formula, case, method, remark, segregation energy from a substitutional site in bulk CoSi2 (negative if bound) [eV]
S in place of Si at the Σ3 (112)[1-10] symmetric tilt boundary of CaF2-structure CoSi2, "substituting for Si 3.2 Å from the boundary plane, one solute atom per 1.04 nm²", r2SCAN, not checked against measurements, 0.01